Q: What does PBEsol give for the Zn6MnMg(010) surface in Amm2 (film thickness 12.4 Å)?
A: The N(E) within ~0.2 eV of EF is 0.464 states/eV per atom, the spin polarisation in the vicinity of the Fermi level is -22.12 % and the max. atomic spin moment ms is 2.908 Bohr magnetons.

Q: What does PET-OMat-S (machine-learned potential) give for Mg6IrZn in I4/mmm?
A: The Voigt–Reuss–Hill shear modulus is 22.01 GPa, the polycrystalline Young's modulus (Hill) is 57.15 GPa, the elastic stiffness c11 is 106.9 GPa, the elastic stiffness c12 is 11.53 GPa, the elastic stiffness c13 is 46.24 GPa and the elastic stiffness c33 is 43.51 GPa.

Task: estimate the r2SCAN result for neutral antisite magnesium on the platinum sublattice in Al2Pt3Mg3 in P63/mcm (periodic cell with 32 atoms).
Answer: N(E) within ~0.4 eV of EF 0.309 states/eV per atom

Task: estimate the r2SCAN result for a neutral O vacancy (site 2 of 2) in SrCaMo2O8 in I-4m2 (36-atom cell, from the pure elements).
Answer: formation energy E_f 5.16 eV

Task: estimate the HSE06 result for Ga substituting for Ge in Hf3Zr2Ge3 in P63/mcm (1 in 12).
Answer: N(E) within ~0.4 eV of EF 0.372 states/eV per atom

Q: What does HISS give for a 2D form of ZnSnTe2 in P63mc (thickness 1 layer)?
A: The calculated band gap Eg is 1.70 eV.

Task: estimate the r2SCAN result for a neutral Mg-on-La antisite in MgLa2Zn in Fm-3m (32-atom cell).
Answer: N(E) within ~0.4 eV of EF 0.931 states/eV per atom

Q: What does HSE06 give for a 2D form of MnV2Br6 in C2/m (thickness 1 layer) (remark: not the ground state)?
A: The CBM effective mass is 0.93 m_e.

Q: What does r2SCAN give for a 2D form of yttrium iodide?
A: The electron affinity (EA) is 3.42 eV.

Task: estimate the MACE-MPA-0 (machine-learned potential) result for Au6BaGe in R-3m (remark: without LO-TO splitting).
Answer: highest phonon wavenumber at q = 0 (without LO–TO splitting) 200 cm-1

Task: estimate the PBEsol result for NiCo3Cr12Nb4Ta4 in C2/m.
Answer: avg. distance from Co to its 6 NNs 2.453 Å and avg. distance from Ni to its 6 NNs 2.466 Å

Q: What does PBEsol give for a film, in (110) orientation, of CuAgLa2 (~8 Å thick)?
A: The N(E) within ~0.2 eV of EF is 1.205 states/eV per atom.

Q: What does HSE06 give for the K2CsCl3(010) surface in Immm (film thickness 13.1 Å)?
A: The average distance from each atom to its closest neighbor is 3.215 Å, the film thickness (nucleus to nucleus) is 10.37 Å and the shortest interatomic distance d_min is 3.160 Å.

Task: estimate the r²SCAN+D3(BJ) result for Sn2GeSSe5 in Cm.
Answer: bulk modulus 35 GPa

Q: What does rVV10 give for a sheet of Hf2TiSnS8 in C2/m (2 layers)?
A: The ionisation energy is 6.52 eV.

Q: What does HSE06 give for the (100) surface of BaCuCoF6 in C2 (11.2 Å film)?
A: The ionisation energy is 7.06 eV.

Task: estimate the LDA result for Au2BaSi in I41/amd (remark: doubtful: it includes the strain energy of another functional's geometry).
Answer: enthalpy of formation -0.47 eV/atom

Q: What does PET-OMAD-S+D3(BJ) (machine-learned potential) give for the ZnCu2SiS3Te(010) surface in Cm (film thickness 11.3 Å)?
A: The surface energy σ is 0.87 J/m2.

Q: What does r2SCAN give for the CrTi3N4(11-20) surface in R-3m (film thickness 7.4 Å) (remark: doubtful)?
A: The surface energy σ is 2.77 J/m2.

Task: estimate the DD-PBE0 result for sulfur substituting for oxygen (next to 6 Sr) in CaSr3O4 in Pm-3m (1-in-16 replacement).
Answer: calculated largest energy gap near the Fermi level 5.555 eV and calculated energy gap between occupied and unoccupied states 5.555 eV

Task: estimate the TASK result for a 2D form of Pt2ZrSe5Te in Cm (3-layer-thick film) (remark: doubtful).
Answer: ionisation energy 4.85 eV

Q: What does TM give for carbon substituting for nitrogen (site 1 of 8) in Al3Ga3In2N8 in R3m (x_C = 3.12%) (remark: doubtful)?
A: The net spin magnetization integrated over the cell is 0.375 Bohr magnetons and the max. atomic spin moment ms is 0.091 Bohr magnetons.

Task: estimate the WC result for the CsHSe(11-20) surface in R3m (film thickness 16.8 Å) (remark: doubtful: it includes the strain energy of another functional's geometry).
Answer: surface energy σ 0.14 J/m2

Task: estimate the r2SCAN result for neutral antisite vanadium on the chromium sublattice in Mn3Cr2V4 in P-3m1 (periodic cell with 36 atoms).
Answer: N(E) within ~0.4 eV of EF 0.615 states/eV per atom